Simulation summary

cubic SrF2 (Fm-3m), (111) surface, 13.2 Å film
functional: LDA
remark: doubtful: it includes the strain energy of another functional's geometry
surface formation energy: 0.53 J m-2
experimental value: surface energy 0.356 J/m² (single crystal, (111) face, cleavage)

Sc4AlGaN6 (C2/m), (010) surface, 9.2 Å film
functional: SevenNet-l3i5 (machine-learned potential)
surface formation energy: 2.08 J m-2

Mo2C (Pbcn), (010) surface, 6.0 Å film
functional: PBE
remark: doubtful: it includes the strain energy of another functional's geometry
surface formation energy: 3.17 J m-2

Pt2GeSi (P21/m), (010) surface, 5.5 Å film
functional: RPBE
remark: doubtful: it includes the strain energy of another functional's geometry
surface formation energy: 1.21 J m-2

FeCo2 (P-3m1), (0001) surface, 6.1 Å film
functional: MEAM (force field)
surface formation energy: 1.96 J m-2

(010)-oriented ordered CdSe0.2Te0.8 surface (R3m, no. 160), 9.1 Å thick film
functional: PBEsol
surface formation energy: 0.27 J m-2

Zn5S3Se2 (R3m), (11-20) surface, 7.7 Å film
functional: SevenNet-0 (machine-learned potential)
surface formation energy: 0.37 J m-2

(100)-oriented ordered Mg0.4Cd0.4Hg0.2Te0.2Se0.8 surface (C2, no. 5), 19.4 Å thick film
functional: optB88-vdW
remark: doubtful: it includes the strain energy of another functional's geometry
surface formation energy: 0.79 J m-2

RuNiSi4 (P4/mmm), (101) surface, 12.7 Å film
functional: PBE
remark: doubtful: it includes the strain energy of another functional's geometry
surface formation energy: 1.01 J m-2

(110)-oriented Al4CuW surface (Cmme, no. 67), 4.5 Å thick film
functional: PET-MAD-S 1.6 (machine-learned potential)
surface formation energy: 1.45 J m-2

(111)-oriented Co surface (Fd-3m, no. 227), 5.6 Å thick film
functional: PBE
surface formation energy: 2.40 J m-2
experimental value: Co (Fm-3m): mean surface energy 1.95 J/m² (solid at melting point)

HfRuTiN3 (Imm2), (010) surface, 8.3 Å film
functional: rev-vdW-DF2
remark: doubtful: it includes the strain energy of another functional's geometry
surface formation energy: 1.55 J m-2